When the CuPN2(111) surface [I-42d] is calculated with r²SCAN (remark: may be polar), the E_surf is 1.71 J m⁻².

We ran r²SCAN on Ni3CoO6 [R-3] and found that its maximum magnetic moment on an individual atom is 1.26 μB, its magnetization is 0.40 T, its magnitude of the spin polarisation of the Fermi-level density of states is 100 % and its energy advantage of parallel spin alignment over the best alternative arrangement is 7 meV per magnetic atom.

We ran r2SCAN+rVV10 on the Pb5Bi4(100) surface [C2/m] and found that its E_surf is 0.44 J m⁻².

We ran r²SCAN on Pt4Ge [Cmmm] and found that its magnetic moment per atom is 0.00 μ_B/atom.

We ran r2SCAN+rVV10 on the (201) surface of YbB4 [P4/mbm] and found that its work function φ is 3.48 eV.

We ran the study of adsorption in HSE06+D4 (starting from r2SCAN's structures) on the Th2Ni5Rh5(011) surface [Pmmm] and found that its ΔE_ads of N (HSE06-D4) is -0.60 eV, its ΔE_ads of O (HSE06-D4) is -1.68 eV and its difference in adsorption energies ΔE_ads(N) − ΔE_ads(O) from D4-corrected HSE06 is 1.087 eV.

We ran r2SCAN+rVV10 on CaSn3S4 [Cm] and found that its magnetic moment per atom is 0.00 μ_B/atom.

We ran HSE06 on KBi(CO3)2 [C2/c] and found that its atomic volume is 14.3 Å^3/atom.

When Sc3PtZn2 [P-3m1] is calculated with r²SCAN, the E_form is -0.74 eV per atom.

We ran HSE06 on Hg2ZnTe3 [Cc] and found that its calculated bandgap energy is 0.58 eV.

We ran r²SCAN on the YCu4Si2(150) surface [Cmmm] and found that its work function φ is 4.19 eV.

We ran r2SCAN, against HSE06's band edges on Al on Si's site in BaSiO3 [P212121] and found that its donor level below the CBM is 5.58 eV.